* SiSn (space group Cm): TPSS calculated widest gap in the density of states around E_F 0.473 eV, calculated occupied-unoccupied gap 0.473 eV
* trigonal Mo4S2Se3Te3 (space group #156), neutral Te-site vacancy (site 1 of 3), supercell size: 36 atoms, reference: pure elements: PET-OMAD-S (machine-learned potential) (remark: doubtful: it includes the strain energy of another functional's geometry) formation enthalpy 2.31 eV
* monoclinic ZrO2 (space group P21/c), neutral O vacancy (3-fold site), 24-atom cell, Zr-rich: PBEsol (remark: doubtful: it includes the strain energy of another functional's geometry) formation enthalpy 1.03 eV
* orthorhombic Mn2NiPd3Ge3 (space group #38): AM05 magnetic moment 0.74 μB/atom
* anti-CdI2-type Ta2C(10-10) surface, t_film = 10.7 Å: PBEsol avg. NN distance r_NN 2.145 angstrom, slab thickness between the outermost nuclei 9.379 angstrom, min. internuclear distance 2.091 angstrom
* orthorhombic W3MoO12 (space group #25): PBEsol cell length a 5.297 angstrom, unit cell dimension b 10.60 angstrom, c 3.960 angstrom
* orthorhombic tridymite (SiO2) (space group #20), (110)-oriented surface, t_film = 4.4 Å: HSE06@PBE calculated electronic band gap 7.28 eV [lab value: bulk SiO2 (amorphous, fused silica): band gap 9.0 eV (298 K)]
* 2H-ZnSe(10-10) surface, t_film = 14.0 Å: PBEsol+D3(BJ) electron affinity χ 4.12 eV [lab value: ZnSe (F-43m): electron affinity 4.09 eV (300 K)]
* monoclinic Bi3SbSeTe5 (space group #8): SevenNet-l3i5+D3(BJ) (machine-learned potential) compression modulus 37 GPa
* rhombohedral Sb2Se3, free-standing 2D crystal, layer count 2: PBE+D3(BJ) avg. NN distance r_NN 2.834 angstrom, thickness between the outermost atoms 16.28 angstrom, avg. interlayer spacing 9.403 angstrom
* MgHfB4 (space group Pmmm), neutral B vacancy (site 1 of 2), 24-atom cell: r2SCAN average outward relaxation of the first-neighbor shell around the defect 0.165 angstrom, maximum host-atom displacement 0.244 angstrom
* NbCrP (space group Pnma): CHGNet 0.3.0 (machine-learned potential) (remark: doubtful: it relaxed to a cell whose proportions differ from the given one's by over 8%) volume per atom 13.7 Å3/atom
* orthorhombic HfSiO4(010) surface (space group #65), t_film = 6.5 Å: LDA IP 7.65 eV
* monoclinic Mo4SSeTe6 (space group #6), free-standing 2D crystal, 1L nanosheet: r2SCAN (remark: doubtful) work function Φ 4.86 eV
* tetragonal CsSn2Cl5 (space group #140): PET-OMAD-S (machine-learned potential) E_form -1.34 eV per atom
* rhombohedral Sn2GeSi (space group #160), neutral Sn-site vacancy (next to 1 Si and 3 Sn), supercell size: 28 atoms, reference: pure elements: PBE formation enthalpy 0.42 eV
* trigonal Sn2Si3C4Ge(11-20) surface (space group #156), t_film = 3.4 Å: r2SCAN (remark: doubtful: it includes the strain energy of another functional's geometry) surface energy 0.97 J/m2
* GaScO3 (space group Cm), neutral O vacancy (next to 1 Ga and 3 Sc), 30-atom cell, from the pure elements: r2SCAN formation enthalpy 6.13 eV
* monoclinic W3Mo (space group #10), neutral W-site vacancy (site 2 of 2), in the molybdenum-rich limit, using a cell of 32 atoms: PBEsol formation enthalpy 3.31 eV
* monoclinic TaSnS4 (space group #10), free-standing 2D crystal, 1L nanosheet: PBE+D3(BJ) work function Φ 5.51 eV
* Mg6SeS2Te3 (space group P-62m): r2SCAN+D3(BJ) (remark: doubtful: it includes the strain energy of another functional's geometry) ΔE_mix vs. P-6m2 Mg2STe and P-6m2 Mg2SeTe 0.175 meV atom⁻¹
* InP (space group I-4m2), under -0.5% of biaxial strain in the (001) plane: PBE0 calculated widest gap in the density of states around E_F 2.108 eV, calculated occupied-unoccupied gap 2.108 eV [lab value: unstrained InP (cubic (-43m), F-43m): band gap 1.35 eV]
* tetragonal Al2MnCu(110) surface (space group #123), t_film = 7.9 Å: PET-OMat-S (machine-learned potential) surface energy 1.50 J/m2
* TaN (space group P-62m), (10-10) surface, 16.5 Å film: PBE work function Φ 4.38 eV [lab value: TaN (phase not stated): work function 4.3 eV (film, approximate, gate metal)]